At the r²SCAN level, a nickel interstitial defect (Ni_i) in ordered In0.75Al0.25N (space group Cm, monoclinic) (remark: may include the filling of a band, with the framework broken) shows a binding energy of a single interstitial Ni atom of -2.55 eV.